DFT results

Ca3MnGa3Ge2 (P-62m) | r2SCAN | nearest neighbours (Ga–Ge) 2.74 Å | nearest neighbours (Mn–Ga) 2.75 Å | nearest neighbours (Ca–Ge) 3.02 Å
MgHg2CdTe4 (I-42m) | r2SCAN+rVV10 | nearest neighbours (Mg–Te) 2.78 Å | nearest neighbours (Cd–Te) 2.82 Å | nearest neighbours (Hg–Te) 2.83 Å
Nd2Fe2Si2C (C2/m) | r2SCAN | nearest neighbours (Fe–C) 1.81 Å | nearest neighbours (Fe–Si) 2.32 Å | nearest neighbours (Nd–C) 2.67 Å
Mg12Pd5Ga2 (C2/m) | r2SCAN | nearest neighbours (Pd–Ga) 2.53 Å | nearest neighbours (Mg–Pd) 2.65 Å | nearest neighbours (Pd–Pd) 2.75 Å
ScV2O4 (I4_1/amd) | r2SCAN+U | nearest neighbours (Sc–O) 1.99 Å | nearest neighbours (V–O) 2.07 Å
La5NiZn4 (P4/mmm) | r2SCAN | nearest neighbours (La–Ni) 3.10 Å | nearest neighbours (La–Zn) 3.23 Å
C3H8ClNO2 (P2_12_12_1) | r2SCAN+rVV10 | nearest neighbours (H–O) 1.01 Å | nearest neighbours (H–N) 1.03 Å | nearest neighbours (C–H) 1.09 Å | nearest neighbours (C–O) 1.22 Å | nearest neighbours (H–Cl) 1.98 Å
SrRuF6 (P-1) | r2SCAN | nearest neighbours (Ru–F) 1.88 Å | nearest neighbours (Sr–F) 2.66 Å